Within MS1, a neutral Mo-on-W antisite (site 2 of 3) in W3MoS5Te3 (P3m1) (36-atom cell, from the pure elements) (remark: doubtful: it includes the strain energy of another functional's geometry) is found to have a defect formation energy of -0.3 eV.